DFT results

| formula | space group | case | functional | remark | result |
|---|---|---|---|---|---|
| Sr₀.₅Ba₁.₅Ti₆O₁₃ | C2/m | random solid solution | r²SCAN+U | - | mean sizes of spin moments in atomic spheres (Ti) 0.17 μB |
| Tb₃WO₆(BO₃) | P6₃ | point defect V_Tb | r²SCAN with HSE06 band edges | further charges may be stable | zero phonon line (electron capture at charge -2) 2.77 eV; relaxation energy (electron capture at charge -2) 1.66 eV; mean phonon energy (electron capture at charge -2) 51 meV; lower bound on the Huang Rhys factor (electron capture at charge -2) 32.5; classical barrier to nonradiative capture (electron capture at charge -2) 0.18 eV; emission peak if radiative (electron capture at charge -2) 1.11 eV |